Computed values

1. AsCrPd₅ in P4/mmm, No. 123, Cr 2p core electrons, reference: chromium, in space group 229: r²SCAN binding energy with respect to E_F 574.80 eV, XPS chemical shift 0.54 eV, core-level shift excluding final-state screening -1.78 eV, core-level shift due to final-state effects 2.32 eV
2. germanium monotelluride in Pnma, No. 62, hole-type charge carriers: HSE06 with spin–orbit coupling absolute Seebeck coefficient S(T = 300 K) at doping level N = 1e+18 cm⁻³ 416 uV/K, absolute Seebeck coefficient S(T = 300 K) at doping level N = 1e+19 cm⁻³ 225 uV/K, absolute Seebeck coefficient S(T = 300 K) at doping level N = 1e+20 cm⁻³ 81 uV/K, absolute Seebeck coefficient S(T = 300 K) at doping level N = 1e+21 cm⁻³ 26 uV/K